Simulation summary

We ran LAK on r²SCAN geometries on an O atom (bonded to 1 In, 1 Ga and 2 Zn at 1.88 to 2.29 Å) in underdense amorphous InGaZnO4 of density 5.24 g/cm³ (defect-free, quenched sample 1) (remark: such values missed their lab check; a learned potential made the glass) and found that its quadrupole coupling C_Q of ¹⁷O is 1.60 MHz.
We ran DFT-r2SCAN on an O atom (neighbours Zn at 1.88 Å (which has 4 O), Zn at 1.99 Å (4 O), Zn at 2.03 Å (4 O), Zn at 2.09 Å (4 O); 3.8 Å from the defect) at an O vacancy (charge 0; the missing O was bonded to 2 Ga and 2 Zn; nearest metals Ga at 1.4 Å, Ga at 1.6 Å, Zn at 2.1 Å, Zn at 2.5 Å and Zn at 3.3 Å) in a-In–Ga–Zn–O with cation ratio In:Ga:Zn = 1:3:6 (remark: such values missed their lab check; a learned potential made the glass) and found that its quadrupole coupling C_Q of ¹⁷O is 2.11 MHz and its field-gradient asymmetry η is 0.59.
We ran HSE06 on r²SCAN geometries on an O atom (of a hydroxyl; neighbours Ga at 1.94 Å (which has 5 O), Ga at 2.16 Å (5 O); H at 0.978 Å; 0.98 Å from the defect) at interstitial H (charge -1; as a hydroxyl; nearest metals Ga at 2.6 Å, Ga at 2.6 Å, Ga at 2.7 Å, Ga at 2.8 Å and Ga at 2.8 Å) in amorphous indium gallium oxide with an atomic In:Ga ratio of 1:5 (remark: such values missed their lab check; a learned potential made the glass; metals trap two of the electrons, and in HSE06 such forms are almost never as stable as charge +1; includes a lasting rearrangement of the glass) and found that its quadrupole coupling C_Q of ¹⁷O is -4.95 MHz and its field-gradient asymmetry η is 0.73.
When an O atom (bonded to 2 Ga and 2 Zn at 1.89 to 2.19 Å) in a-In–Ga–Zn–O with cation ratio In:Ga:Zn = 1:3:2 (defect-free, quenched sample 2) is calculated with r²SCAN with semicore states (remark: such values missed their lab check; a learned potential made the glass; the sign means little, as η is near 1), the quadrupole coupling C_Q of ¹⁷O is 2.95 MHz.
When an O atom (bonded to 1 In, 1 Ga and 1 Zn at 1.83 to 2.11 Å) in a-In–Ga–Zn–O with cation ratio In:Ga:Zn = 1:1:2 (defect-free, quenched sample 3) is calculated with DFT-r2SCAN (remark: such values missed their lab check; a learned potential made the glass), the quadrupole coupling C_Q of ¹⁷O is -2.36 MHz and the field-gradient asymmetry η is 0.77.
When an O atom (neighbours Zn at 2.01 Å (which has 4 O), In at 2.11 Å (5 O), In at 2.17 Å (7 O), In at 2.30 Å (6 O); 2.51 Å from the defect) at an O vacancy (charge +2; the missing O was bonded to 2 In and 1 Zn; nearest metals Zn at 2.0 Å, In at 2.4 Å, In at 2.5 Å, In at 3.4 Å and In at 3.5 Å) in a-In–Ga–Zn–O with cation ratio In:Ga:Zn = 5:1:3 is calculated with LAK on r²SCAN geometries (remark: such values missed their lab check; a learned potential made the glass; the sign means little, as η is near 1), the quadrupole coupling C_Q of ¹⁷O is 2.01 MHz and the field-gradient asymmetry η is 0.87.
When an O atom (bonded to 1 In, 1 Ga and 1 Zn at 1.85 to 2.11 Å) in a-In–Ga–Zn–O with cation ratio In:Ga:Zn = 2:1:1 (defect-free, quenched sample 2) is calculated with HSE06 on r²SCAN geometries (remark: such values missed their lab check; a learned potential made the glass), the quadrupole coupling C_Q of ¹⁷O is 5.41 MHz.
When an O atom (bonded to 1 In, 1 Ga and 1 Zn; 3.61 Å from the defect) at an O vacancy (charge 0; the missing O was bonded to 2 In and 1 Ga; nearest metals Ga at 1.6 Å, In at 1.8 Å, In at 1.9 Å, In at 3.1 Å and Ga at 3.3 Å) in amorphous In-Ga-Zn oxide (In:Ga:Zn = 4:2:3) is calculated with LAK on r²SCAN geometries (remark: such values missed their lab check; a learned potential made the glass), the quadrupole coupling C_Q of ¹⁷O is 4.38 MHz.
When an O atom (bonded to 2 Ga and 2 Zn; 3.50 Å from the defect) at interstitial H (charge +1; as a hydroxyl; nearest metals Ga at 2.4 Å, Ga at 2.4 Å, Zn at 2.4 Å, Ga at 2.7 Å and Zn at 2.8 Å) in a-In–Ga–Zn–O with cation ratio In:Ga:Zn = 1:2:1 is calculated with DFT-r2SCAN (remark: such values missed their lab check; a learned potential made the glass; the sign means little, as η is near 1), the quadrupole coupling C_Q of ¹⁷O is -2.30 MHz and the field-gradient asymmetry η is 0.91.
When an O atom (bonded to 2 In and 1 Ga at 1.92 to 2.11 Å) in a-In–Ga–Zn–O with cation ratio In:Ga:Zn = 10:1:1 (defect-free, quenched sample 2) is calculated with r²SCAN with semicore states (remark: such values missed their lab check; a learned potential made the glass), the quadrupole coupling C_Q of ¹⁷O is 3.33 MHz.
When an O atom (bonded to 3 Ga at 1.83 to 1.90 Å) (the higher in coupling of 2 such) in Ga2O3 with an amorphous structure (defect-free, quenched sample 4) is calculated with HSE06 on r²SCAN geometries (remark: such values missed their lab check; a learned potential made the glass), the quadrupole coupling C_Q of ¹⁷O is 5.43 MHz.
When an O atom (bonded to 4 In at 2.10 to 2.25 Å) in amorphous indium gallium oxide with an atomic In:Ga ratio of 1:1 (defect-free, quenched sample 1) is calculated with DFT-r2SCAN (remark: such values missed their lab check; a learned potential made the glass), the quadrupole coupling C_Q of ¹⁷O is -1.95 MHz and the field-gradient asymmetry η is 0.74.
When an O atom (bonded to 2 In, 1 Ga and 1 Zn; 3.63 Å from the defect) at interstitial H (charge -1; as a hydroxyl; nearest metals Ga at 2.5 Å, Ga at 2.6 Å, Ga at 2.6 Å, In at 2.9 Å and In at 2.9 Å) in a-In–Ga–Zn–O with cation ratio In:Ga:Zn = 2:3:1 is calculated with DFT-r2SCAN (remark: such values missed their lab check; a learned potential made the glass; it may ionize in a larger cell; metals trap two of the electrons, and in HSE06 such forms are almost never as stable as charge +1), the quadrupole coupling C_Q of ¹⁷O is -3.86 MHz and the field-gradient asymmetry η is 0.87.
When an O atom (bonded to 1 In and 2 Ga; 2.62 Å from the defect) at an O vacancy (charge 0; the missing O was bonded to 1 In and 2 Ga; nearest metals Ga at 1.6 Å, Ga at 1.7 Å, In at 2.2 Å, In at 3.3 Å and Ga at 3.5 Å) in amorphous indium gallium oxide with an atomic In:Ga ratio of 1:2 is calculated with HSE06 on r²SCAN geometries (remark: such values missed their lab check; a learned potential made the glass), the quadrupole coupling C_Q of ¹⁷O is 6.29 MHz.
We ran HSE06 on r²SCAN geometries on an O atom (bonded to 3 In and 1 Zn at 2.06 to 2.24 Å) in a-In–Ga–Zn–O with cation ratio In:Ga:Zn = 5:1:6 (defect-free, quenched sample 4) (remark: such values missed their lab check; a learned potential made the glass) and found that its quadrupole coupling C_Q of ¹⁷O is 2.34 MHz.
When an O atom (bonded to 2 In and 1 Ga; to 3 In and 1 Ga without the defect; 3.45 Å from the defect) at an O vacancy holding one H (charge +1; as H on metal; the missing O was bonded to 1 In and 2 Zn; nearest metals Zn at 2.0 Å, Zn at 2.2 Å, In at 2.5 Å, Zn at 3.0 Å and In at 3.1 Å) in amorphous In-Ga-Zn oxide (In:Ga:Zn = 2:1:3) is calculated with HSE06 on r²SCAN geometries (remark: such values missed their lab check; a learned potential made the glass), the quadrupole coupling C_Q of ¹⁷O is -3.31 MHz.
We ran LAK on r²SCAN geometries on an O atom (bonded to 1 In and 2 Ga; 2.69 Å from the defect) at interstitial H (charge -1; as a hydroxyl; nearest metals Ga at 2.4 Å, In at 2.5 Å, Ga at 2.6 Å, In at 2.6 Å and In at 2.7 Å) in amorphous indium gallium oxide with an atomic In:Ga ratio of 2:1 (remark: such values missed their lab check; a learned potential made the glass; metals trap two of the electrons, and in HSE06 such forms are almost never as stable as charge +1) and found that its quadrupole coupling C_Q of ¹⁷O is 4.46 MHz.
When an O atom (bonded to 2 In, 1 Ga and 1 Zn; 3.96 Å from the defect) at an O vacancy holding one H (charge +1; as H on metal; the missing O was bonded to 2 In and 1 Zn; nearest metals In at 1.9 Å, Zn at 2.3 Å, In at 2.6 Å, Ga at 2.9 Å and Ga at 3.3 Å) in a-In–Ga–Zn–O with cation ratio In:Ga:Zn = 3:2:1 is calculated with DFT-r2SCAN (remark: such values missed their lab check; a learned potential made the glass; includes a lasting rearrangement of the glass), the quadrupole coupling C_Q of ¹⁷O is 1.03 MHz and the field-gradient asymmetry η is 0.39.
When an O atom (bonded to 1 In and 2 Zn; to 3 In and 2 Zn without the defect; 2.75 Å from the defect) at an O vacancy holding two H (charge +2; as one H on metal and a hydroxyl; the missing O was bonded to 1 In and 3 Zn; nearest metals Zn at 2.0 Å, Zn at 2.3 Å, Zn at 2.4 Å, In at 2.4 Å and Zn at 3.2 Å) in amorphous indium zinc oxide with an atomic In:Zn ratio of 1:3 is calculated with HSE06 on r²SCAN geometries (remark: such values missed their lab check; a learned potential made the glass), the quadrupole coupling C_Q of ¹⁷O is 2.42 MHz.
When an O atom (bonded to 3 Ga at 1.87 to 1.98 Å) in amorphous gallium zinc oxide with an atomic Ga:Zn ratio of 5:1 (defect-free, quenched sample 1) is calculated with DFT-r2SCAN (remark: such values missed their lab check; a learned potential made the glass), the quadrupole coupling C_Q of ¹⁷O is 3.74 MHz and the field-gradient asymmetry η is 0.89.
We ran DFT-r2SCAN on an O atom (bonded to 4 In; 3.91 Å from the defect) at interstitial H (charge -1; as a hydroxyl; nearest metals In at 2.3 Å, In at 2.4 Å, In at 2.4 Å, In at 2.8 Å and In at 2.9 Å) in amorphous In-Ga-Zn oxide (In:Ga:Zn = 3:1:2) (remark: such values missed their lab check; a learned potential made the glass; it may ionize in a larger cell; metals trap two of the electrons, and in HSE06 such forms are almost never as stable as charge +1) and found that its quadrupole coupling C_Q of ¹⁷O is 2.30 MHz and its field-gradient asymmetry η is 0.66.
When an O atom (bonded to 1 In and 2 Ga at 1.83 to 2.14 Å) in a-In–Ga–Zn–O with cation ratio In:Ga:Zn = 2:2:1 (defect-free, quenched sample 7) is calculated with LAK on r²SCAN geometries (remark: such values missed their lab check; a learned potential made the glass; the sign means little, as η is near 1), the quadrupole coupling C_Q of ¹⁷O is -4.77 MHz.